compound; symmetry; system; theory; phonon-limited TCR at 300 K (r2SCAN, including any SOC correction) [% per K]
tetragonal BiTe2Y2; P4/nmm; spin-orbit: if heavy; Ziman's formula (on r²SCAN's electron-phonon coupling, with PBEsol's spin-orbit correction); 0.344
D023 Al3Hf; -; -; Ziman's formula (on r²SCAN's electron-phonon coupling, with PBEsol's spin-orbit correction); 0.393
Sc2BiTe; Pbcm; -; Ziman's formula (on r²SCAN's electron-phonon coupling, with PBEsol's spin-orbit correction); 0.365
cubic Co2NiTe4; Fd-3m; spin-orbit: if heavy; Ziman's formula (on r²SCAN's electron-phonon coupling, with PBEsol's spin-orbit correction); 0.365
tetragonal GeSbZr; P4/nmm; spin-orbit: if heavy; Ziman's formula (on r²SCAN's electron-phonon coupling, with PBEsol's spin-orbit correction); 0.363
rhombohedral NiTe; R3m; spin-orbit: if heavy; Ziman's formula (on r²SCAN's electron-phonon coupling, with PBEsol's spin-orbit correction); 0.356
tetragonal HfMg2Zr2; I4/mmm; -; Ziman's formula (on r²SCAN's electron-phonon coupling, with PBEsol's spin-orbit correction); 0.357
orthorhombic MoTa; Imma; -; Ziman's formula (on r²SCAN's electron-phonon coupling, with PBEsol's spin-orbit correction); 0.369